CHGNet 0.3.0 (machine-learned potential) gives Cu$_2$HgSiS$_4$ (No. 7) (strained +3% in shear between [001] and [010]) a minimum optical phonon frequency ω$_{min}$ at the Γ point (imaginary modes negative) of 21.80 cm^-1.
PET-OMAD-S (machine-learned potential) gives TaRh$_2$Al (No. 123) a V/N of 14.3 A^3/atom.
GFN1-xTB (tight binding) gives 1T-PtS$_2$ (No. 164) (under biaxial strain of -1.5% in the (10-10) plane) a minimum optical phonon frequency ω$_{min}$ at the Γ point (imaginary modes negative) of -305.6 cm^-1.
PET-OMat-S (machine-learned potential) gives CaZn$_2$Al$_2$ (No. 129) a G$_{Hill}$ of 24.54 GPa, an aggregate Young's modulus Y (VRH) of 64.40 GPa, an elastic stiffness coefficient c$_{11}$ of 81.19 GPa, an elastic stiffness coefficient c$_{12}$ of 33.08 GPa, an elastic stiffness coefficient c$_{13}$ of 51.66 GPa and an elastic stiffness coefficient c$_{33}$ of 86.82 GPa.
SevenNet-0 (machine-learned potential) predicts that InGaAsSb (No. 99) (under biaxial strain of +0.75% in the (001) plane) has a V/N of 27.0 A^3/atom.
HSE06+D3(BJ) gives SeS$_2$ (No. 5) (+1.5% uniaxial deformation along [010]) a computed VBM–CBM gap of 2.35 eV.
r2SCAN meta-GGA gives Cd$_2$STe (No. 166) a density of states within about 0.2 eV of the Fermi energy of 0.195 states/eV per atom.
Hartree-Fock gives NaLi$_2$V$_3$O$_6$ (No. 8) (remark: doubtful: the cells may be in different spin or electronic states, so their differences needn't come from the stated change) a computed direct band gap of 10.47 eV.
PET-OMat-S (machine-learned potential) predicts that Hf$_2$CS (No. 160) has a G$_{Hill}$ of 125.9 GPa, an aggregate Young's modulus Y (VRH) of 304.9 GPa, an elastic stiffness coefficient c$_{11}$ of 327.5 GPa, an elastic stiffness coefficient c$_{12}$ of 95.19 GPa, an elastic stiffness coefficient c$_{13}$ of 101.0 GPa and an elastic stiffness coefficient c$_{33}$ of 333.8 GPa.
HSE06 hybrid DFT gives Zn$_3$Cd$_2$In$_2$S$_8$ (No. 22) (-3.6% equibiaxial strain in (001), other strain components zero) a computed VBM–CBM gap of 2.51 eV.
rev-vdW-DF2 predicts that Sn$_2$Ge$_2$S$_3$Te (No. 6) has a ΔH$_f$ of -0.38 eV atom⁻¹.
PET-OMAD-S (machine-learned potential) predicts that SrB2C2 (I4/mcm) has a B$_0$ of 133 GPa.